First-principles data

Q: What does r2SCAN meta-GGA give for a Ga atom (bonded to 4 O; 3.39 Å from the defect) at an O vacancy (charge +2; the missing O was bonded to 2 In and 1 Ga; nearest metals Ga at 2.1 Å, In at 2.2 Å, In at 2.4 Å, Ga at 2.9 Å and Ga at 3.4 Å) in amorphous indium gallium oxide with an atomic In:Ga ratio of 1:2 (remark: such values missed their lab check; a learned potential made the glass)?
A: The ⁷¹Ga QCC (C_Q) is 20.7 MHz and the asymmetry η_Q of the quadrupole coupling tensor is 0.31.

Task: estimate the r2SCAN with semicore states result for a Ga atom (bonded to 4 O at 1.84 to 1.88 Å) in amorphous mixed oxide of indium, gallium and zinc in the atomic proportions 1:3:6 (sample 6, generated by quenching, no defect introduced) (remark: such values missed their lab check; a learned potential made the glass; the sign means little, as η is near 1).
Answer: ⁷¹Ga QCC (C_Q) 15.3 MHz

Task: estimate the LAK on r2SCAN geometries result for a Ga atom (bonded to 4 O at 1.80 to 1.94 Å) in amorphous gallium zinc oxide with an atomic Ga:Zn ratio of 5:1 (sample 7, generated by quenching, no defect introduced) (remark: such values missed their lab check; a learned potential made the glass).
Answer: ⁷¹Ga QCC (C_Q) 24.8 MHz

Q: What does r2SCAN with semicore states give for a Ga atom (bonded to 4 O at 1.83 to 1.90 Å) in Ga2O3 in the amorphous phase (sample 5, generated by quenching, no defect introduced) (remark: such values missed their lab check; a learned potential made the glass)?
A: The ⁷¹Ga QCC (C_Q) is 8.5 MHz.